Calculated properties

the intermediate in the aqueous cleavage of the Ge-Si bond of GeH(SiH3)2-SiH3 (a cluster model of SiGe) by HF with H3O⁺, 3 further explicit waters, etchant at 1 mol/L, its parts already together, dissociative path; at this point: with the bond broken and nothing in its place
functional: ωB97M-V/SMD//B3LYP-D4
Ge(central)–Si(leaving) Wiberg index: 0.18
IAO charge on the central Ge atom: 0.30 e
IAO-derived partial atomic charge on the Si being displaced: 0.78 e

gaseous BBrI, name: bromoiodoboron
functional: binary-encounter-Bethe (BEB) theory on G0W0 levels//ωB97X-D3(BJ)
remark: not checked against measurements
electron energy E_max at peak ionization cross section: 58 eV

the reaction Ru(CH2CHCHCH2)(PhEt)* → Ru(PhEt)* + CH2CHCHCH2* on Ru(0001) precovered with 7.5 NH per nm², 1.59 nm² cell, PhEt: ethylbenzene
functional: harmonic transition-state theory on RPBE//rev-vdW-DF2
remark: the layer has a lower arrangement that the search missed; the barrier may be far too high, as the path may not begin at the reactant's lowest pose; a lower path may have been missed; only an estimate, as no saddle converged; may be too fast, as any rise to the separated fragments isn't counted
decadic logarithm of the reactive sticking coefficient at 300 °C in the absence of blocking by the layer: -30.8

substitutionally doped 2H-MoSe2 (P63/mmc, Sb on Se, site fraction 6.25%, N_Sb = 2.0×10²¹ cm⁻³), bulk layered compound, periodic impurities in the neutral charge state, lattice vectors from r2SCAN+rVV10 before doping, SOC off
functional: LAK on r2SCAN+rVV10 geometries
remark: not checked against measurements
net magnetisation per impurity atom: 0.79 Bohr magnetons
local magnetization on Sb: 0.11 Bohr magnetons
magnetic moment on the neighbours of Sb: 0.30 Bohr magnetons

bare tetragonal SrTiO3(001), TiO2-ended, ordered monolayer of the carboxylic acid C13H26O2 (R-COOH → RCOO* + H*, R = dodecyl, H* on a surface anion), surface density 4.95 molecules per nm², 3 in each cell
functional: optB88-vdW on rev-vdW-DF2 geometries
remark: this kind of calculation missed its lab check; such changes were mostly too negative
work function shift relative to the uncoated surface, from the vacuum potential step in the absence of band bending: -0.83 eV

reaction Si(CH3)3(N(C(CH3)(NCH(CH3)2))(CH(CH3)2))* → Si(CH3)2(N(C(CH3)(NCH(CH3)2))(CH(CH3)2))* + CH3* on Co(0001)
functional: harmonic transition-state theory on r2SCAN+rVV10//rev-vdW-DF2
remark: the same calculation in rev-vdW-DF2 missed its lab check on barriers; its magnetic state may differ from rev-vdW-DF2's
log10 of the forward rate constant in s⁻¹ at 200 °C: -2.4
log10 of the forward rate constant in s⁻¹ at 300 °C: -0.4
log10 of the forward rate constant in s⁻¹ at 400 °C: 1.0
log10 k_b (s⁻¹ per site, unit coverages) at 300 °C: -8.2
log₁₀ of the surface reaction probability per collision from the gas phase at 300 °C: -8.5

free monolayer of h-BN, one impact of a neutral 50 eV Ar atom, incident at 30° from the normal, on a line that passes 1.61 Å from B at the top and 0.39 Å from N at the top, slab at 0 K, at the moment of the greatest force on the projectile
functional: RPBE on r2SCAN geometries
remark: not checked against measurements; one trajectory, not a mean
potential energy U, with U = 0 for the slab at rest and the projectile infinitely far away: 16.68 eV

Cl substituting for Ti at the coincidence interface of C54 TiSi2(001) with N-terminated wurtzite AlN(000-1), 1 solute per 0.79 nm², 4:9 surface-cell coincidence, twist 0.1°, AlN strain 2.5% and 1.9%, axes set so that a < b < c
functional: RPBE
remark: not checked against measurements; an idealized interface, with no sites tried inside the AlN; the solute relaxes over 1 Å off that site
ΔE_seg for the lowest-energy segregation site, bulk TiSi2 substitutional reference (negative = attractive): -2.90 eV

Ni2Si (dinickel silicide) (space group Pnma), Mo_Ni defect, most stable of the symmetry-inequivalent sites, chemical-potential limits from the pure elements or the onset of spontaneous vacancies, other compounds neglected
functional: optB86b-vdW on r2SCAN geometries
remark: not checked against measurements
Mo impurity formation energy in the Ni-rich limit, referenced to bulk Mo: 0.93 eV
Mo impurity formation energy in the Si-rich limit, referenced to bulk Mo: 0.12 eV

otherwise adsorbate-free InAs(110) surface, reaction SH* → S* + H* (decomposition of an adsorbed fragment; the group's H moves to a surface As atom that is three or more bonds from its site, and its S atom bonds to a surface In atom that is two bonds from its site) at two bonded surface atoms (In-SH and As-H), slab model with a 1.57 nm² lateral cell
functional: HSE06-D3(BJ)//r2SCAN+rVV10
remark: not checked against measurements
reaction energy ΔE: 0.97 eV
ΔE_r (product at best site found): 0.79 eV

an extra Ru atom in amorphous Y2O3, charge +2, Fermi level at mid-gap, mean over cells' lowest sites
functional: r²SCAN
remark: not checked against measurements; a learned potential made the glass; the glass settled further in some cells
insertion energy relative to bulk Ru: 2.30 eV
solution energy relative to a free Ru atom: -3.97 eV

clean monoclinic HfO2(-111) surface, F atom (in F4Ta; bonded to Ta, and to Hf of the surface; F-Ta 2.00 Å, F-surface Hf 2.20 Å) of reacted TaF5 (split into F4Ta (on Hf and O) and F (on Hf)), adsorption density 0.76 nm⁻²
functional: PBEsol ΔSCF on r2SCAN+rVV10 geometries
remark: not checked against measurements; other products may be lower
core-level F 1s binding-energy shift relative to F bonded to Ta in gaseous TaF5, a mean over 5 such atoms: -2.38 eV

the reaction Rh(CH2CHCH2)(CO)2* → Rh(CH2CHCH)(CO)2* + H* on Al/Rh-terminated RhAl(110) precovered with 7.9 H per nm², 1.01 nm² cell
functional: optB88-vdW//rev-vdW-DF2
remark: the same calculation in rev-vdW-DF2 missed its lab check on clean surfaces' barriers
activation energy from the adsorbed reactant: 1.82 eV
transition-state energy relative to the gas-phase reactant: -0.42 eV
transition-state energy relative to that on the clean surface, both referenced to the gas phase: 1.29 eV

bare AlN(10-10) surface, F atom (bonded to B) of intact adsorbed BF3, adsorption density 1.08 nm⁻²
functional: HSE06 ΔSCF on r2SCAN+rVV10 geometries
remark: not checked against measurements; at best metastable, as a reacted form is lower; a bond of the surface opens
F 1s binding energy shift relative to F bonded to B in gas-phase BF3: -3.87 eV

amorphous Ga-Zn-O with Ga:Zn = 2:1, O atom (bonded to 3 Ga; 2.83 Å from the defect) at interstitial H (charge +1; as a hydroxyl; nearest metals Ga at 2.4 Å, Zn at 2.4 Å, Ga at 2.6 Å, Ga at 3.1 Å and Ga at 3.3 Å)
functional: r²SCAN
remark: such values missed their lab check; a learned potential made the glass
¹⁷O NMR quadrupolar coupling parameter C_Q: 5.80 MHz
electric-field-gradient (EFG) asymmetry η: 0.50

amorphous In-Ga-Zn oxide (In:Ga:Zn = 5:1:6), O atom (neighbours Zn at 1.98 Å (which has 5 O), Zn at 2.02 Å (4 O), In at 2.20 Å (6 O), In at 2.33 Å (5 O)), defect-free, quenched sample 5, 1 eV broadening, energy scale calibrated to ZnO's measured peak
functional: r2SCAN with a full core hole
remark: such values missed their lab check; a learned potential made the glass
oxygen K-edge photoabsorption onset (defined by σ reaching 0.25 Mb): 531.99 eV
normalized first moment of the O K-edge XAS spectrum over 528–548 eV: 538.23 eV
position of the 1st of 3 absorption peaks at the O K edge: 533.9 eV
energy of the 2nd of 3 peaks in the O K-edge XANES: 538.7 eV
energy of the 3rd of 3 absorption maxima at the oxygen K edge: 542.2 eV

outward diffusion of N at the Si-terminated ZrSi2(021) surface, axes c < a < b, the most weakly bound atom of an adsorbed layer of 9.8 N atoms/nm² (6 per cell), with the others left on the surface, from its most stable site 2.58 to 5.16 Å deep to that up to 2.58 Å deep
functional: BEEF-vdW on rescaled rev-vdW-DF2 geometries
remark: not checked against measurements; the layer reconstructs the surface, and other reconstructions may be lower
overall activation energy (no ZPE): 0.52 eV

WOCl4* → WOCl3* + Cl* on H-precovered, Si-terminated tetragonal WSi2(112) (7.2 H/nm²), slab area 1.24 × 10⁻¹⁴ cm² per cell
functional: optB88-vdW//rev-vdW-DF2
remark: the same calculation in rev-vdW-DF2 missed its lab check on clean surfaces' barriers; the layer rearranges into a higher form than its reference, and a lower one may exist; DFT didn't follow the whole path
activation energy from the adsorbed reactant: 0.77 eV

α-cristobalite SiO2 cut along the (101) plane and hydroxylated to 4.9 Q³ Si–OH groups per nm², etch step (*O)3SiCl + HCl(g) + H2O(g) → (*O)2SiCl2 + *OH + H2O(g) (HCl breaking the Si-O back bond, with H2O as the proton's relay), simulation box with 1.63 nm² in-plane area
functional: r2SCAN+rVV10
vacuum-aligned highest occupied level of the product slab, free of gaseous products: -8.03 eV
lowest unoccupied energy level of the slab relative to vacuum after the reaction step and removal of any gaseous product: -1.64 eV
shift in the out-of-plane dipole per cell relative to the pre-step surface (positive toward vacuum, after reaction and loss of any volatile product): 0.01 e Å

Ga interstitial near the amorphous Al2O3/amorphous InGa3Zn2O8 interface, amorphous Al2O3 layer, 5.2 Å away from interface 2, bonded to 4 oxygen atom(s) when the charge is +3 and 1 when it is +1
functional: HSE
remark: one site in one model; one charge is only metastable; this method missed its lab check
+3/+1 trap level above the valence band edge of amorphous Al2O3: 3.04 eV
energy from the +3/+1 transition level up to the amorphous Al2O3 CBM: 2.40 eV
+2/+1 trap level above the valence band edge of amorphous InGa3Zn2O8: 3.06 eV
energy from the +2/+1 transition level up to the amorphous InGa3Zn2O8 CBM: -0.20 eV
+2/+1 trap level above the valence band edge of amorphous Al2O3: 2.78 eV
energy from the +2/+1 transition level up to the amorphous Al2O3 CBM: 2.66 eV

initially clean Si(100)-p(2×2) (asymmetric dimers) with 8.5 H/nm² added, recoil ejection of H from the surface, outward normal impulse on an outermost hydrogen atom bound to 1 surface silicon atom, recoil energy 3.702 eV, one trajectory in a 1.18 nm² simulation cell at 0 K
functional: r2SCAN molecular dynamics
kinetic energy of H along the surface normal at t = 2.13 fs: 2.61 eV
kinetic energy of H along the surface normal at t = 4.93 fs: 1.21 eV
kinetic energy of H along the surface normal at t = 9.1 fs: 0.53 eV
kinetic energy of H along the surface normal at t = 15.04 fs: 0.26 eV

SiH3SiHSiH3 adsorbed on Si-terminated tetragonal MoSi2(112) precovered with 3.6 (Cp) per nm², 1.65 nm² cell
functional: RPBE//rev-vdW-DF2
remark: the same calculation in rev-vdW-DF2 missed its lab check on clean surfaces; the layer rearranges into a higher form than its reference, and a lower one may exist; the search may have missed a lower arrangement of the layer; the clean surface's cell may differ in width
weakening of adsorption relative to the clean surface (positive if weaker): 2.10 eV

decomposition of surface-bound CH3CH2OH to surface-bound CH2CH2OH and H on Ir(111) with 7.8 coadsorbed CO per nm², slab area 1.03 × 10⁻¹⁴ cm² per cell
functional: r2SCAN+rVV10//rev-vdW-DF2
remark: not checked against measurements; the layer rearranges into a higher form than its reference, and a lower one may exist
reaction energy at infinite separation of the adsorbed species: 0.22 eV

ZnSnO3 in the amorphous state, one H2O molecule, guest stationary in the most stable position of one cell, its centre 1.4 Å from the nearest atom of the empty glass, nearest guest–host pair H–O at 1.35 Å
functional: r2SCAN+rVV10
remark: a learned potential made the glass; bonds of the glass change; for the intact gas, which may also react with the glass; the energy may include a settling of the glass
harmonic vibrational frequency of the guest's 7th highest mode with the glass atoms frozen: 570 cm^-1
harmonic vibrational frequency of the guest's 8th highest mode with the glass atoms frozen: 430 cm^-1
harmonic vibrational frequency of the guest's 9th highest mode with the glass atoms frozen: 200 cm^-1

amorphous Ga-Zn oxide (Ga:Zn = 1:5), O atom (of a hydroxyl; neighbours Zn at 2.02 Å (which has 4 O), Zn at 2.11 Å (5 O), Zn at 2.12 Å (4 O); H at 0.968 Å; 0.97 Å from the defect) at interstitial H (charge +1; as a hydroxyl; nearest metals Zn at 2.3 Å, Zn at 2.4 Å, Zn at 2.5 Å, Zn at 2.7 Å and Zn at 2.7 Å), 1 eV broadening, energy scale calibrated to ZnO's measured peak
functional: r2SCAN with a full core hole
remark: not checked against measurements; a learned potential made the glass; includes a lasting rearrangement of the glass
O K-edge XAS peak cross-section (1st of 2 peaks): 1.44 Mb
O K-edge XAS peak cross-section (peak 2 of 2): 0.69 Mb

reaction Al(CH3)2Cl* → Al(CH3)2* + Cl* on Al-terminated θ-CuAl2(001) precovered with 1.1 iPr-amd per nm², 1.83 nm² cell, iPr-amd: N,N'-diisopropylacetamidinate
functional: RPBE//rev-vdW-DF2
activation energy from the adsorbed reactant: 0.22 eV
transition-state energy relative to the gas-phase reactant: 0.09 eV

gaseous MgH(NEtMe), name: (ethylmethylamido)hydridomagnesium
functional: G0W0@ωB97X-D3(BJ)//ωB97X-D3(BJ)
BE of occupied level 1 (levels counted from the highest, degeneracies grouped): 7.7 eV

bare Al(111), C atom (in C6O5W; bonded to W, and to 3 Al of the surface) of reacted W(CO)6 (split into C6O5W (on Al) and O (on Al)), coverage 0.91 per nm²
functional: r2SCAN+rVV10
remark: other products may be lower
internuclear distance of the carbon-tungsten bond: 2.34 Å
adsorbate–surface C–Al bond length: 1.93 Å
vertical distance above the highest heavy atom of the adsorbate-free surface: 1.2 Å

decomposition of surface-bound NH3 to surface-bound NH2 and H on Rh(211) with 9.4 coadsorbed NH per nm², slab area 1.07 × 10⁻¹⁴ cm² per cell
functional: RPBE//rev-vdW-DF2
remark: it binds differently on the clean surface
transition-state energy relative to that on the clean surface, both referenced to the gas phase: 0.98 eV

Ti-site Y in amorphous Ti38B25N37, site-averaged
functional: RPBE on r2SCAN geometries
remark: not checked against measurements; a learned potential made the glass; only 2 sites gave a value; sites were chosen for an easy hop of the host's atom
binding energy of the solute–V_Ti pair at neighbouring sites (positive = bound): 0.75 eV
difference in vacancy-mediated diffusion activation energy from Ti self-diffusion, taken as barrier difference less vacancy binding energy: -1.47 eV

GaN (gallium nitride), V_N-O_N, net magnetization 0 μB (q = +2), 1 μB (q = +1), metastable geometry for q = +2
functional: HSE
remark: the pair isn't bound at some charges; such values missed their lab check
FWHM at 0 K of the luminescence from hole capture by a centre of charge +1: 0.41 eV

amorphous In-Ga-Zn-O (In:Ga:Zn = 1:2:1), O atom (bonded to 2 Ga and 1 Zn; 3.66 Å from the defect) at interstitial H (charge +1; as a hydroxyl; nearest metals Ga at 2.4 Å, Ga at 2.5 Å, In at 2.6 Å, Ga at 2.7 Å and In at 3.0 Å)
functional: HSE06 on r2SCAN geometries
remark: such values missed their lab check; a learned potential made the glass
¹⁷O NMR quadrupolar coupling parameter C_Q: 5.41 MHz